Computed values

| compound | space group | theory | remark | mixing enthalpy with respect to Cmcm La₃NbO₇ and Cmcm Lu₃NbO₇ [meV atom⁻¹] |
|---|---|---|---|---|
| LaLu5Nb2O14 | C2/m | SevenNet-0 (machine-learned potential) | doubtful: the cell and its end members may not have kept one structure | -24.23 |